Computed values

r2SCAN+rVV10 run on bare GaN(10-10) surface, surface Ga atom (bonded to 3 N, and to Cl of the adsorbate; 0.1 Å below the adsorbate-free surface's top heavy atom; one of 3 alike) beside the adsorbed product of the step HfCl4 → HfCl3* + Cl*, at a coverage of 1.01/nm² (remark: the product may have lower forms) finished: shortest Ga–N bond length = 1.83 Å, largest bond length d(Ga–N) = 1.96 Å, substrate–adsorbate bond distance d(Ga–Cl) = 2.38 Å